First-principles data

r²SCAN gives interstitial H near the interfaces of HfO2 over SiO2 on Si(001) (amorphous SiO2 at its second interface with HfO2 (interface 3), 2.8 Å into the SiO2, with 1 O bond(s) at charge +1 and 1 Hf bond(s) at charge -1) (remark: one site in one model; the same calculation in HSE06 missed its lab check) a thermodynamic charge-state transition energy (+1/-1) from the top of the silicon valence band of 0.38 eV.